DFT results

Formula	Symmetry	Method	Result
monoclinic Mn₂Co₂Al₇	C2/m, monoclinic	r2SCAN	bulk modulus B0 122 GPa
Au7Hg	I4/mmm	revTPSS	calculated VBM–CBM gap 0.00 eV